Computed values

The Pd_Al defect in RuAl2 [I4/mmm] (doped with 25% palladium) was studied in DFT (LDA) (remark: doubtful), where its M_tot per cell equals 0.152 Bohr magnetons and its largest on-site spin moment equals 0.062 Bohr magnetons.
The neutral H_i defect in Ba2VPO7 [Cm] (33 atoms per supercell) was studied in DFT-r2SCAN, where its M_tot per cell equals 1 Bohr magnetons and its largest on-site spin moment equals 0.732 Bohr magnetons.
Within DFT-r2SCAN, a neutral Na vacancy in Na3Ca3AlSb4 [P63mc] (44-atom cell) (remark: doubtful) is found to have a M_tot per cell of 0.500 Bohr magnetons and a largest on-site spin moment of 0.028 Bohr magnetons.
The neutral Vac_Pb defect (site 2 of 2) in KNaPb2Br6 [R3] (30 atoms per supercell) was studied in DFT-r2SCAN, where its M_tot per cell equals 0.000 Bohr magnetons and its largest on-site spin moment equals 0.000 Bohr magnetons.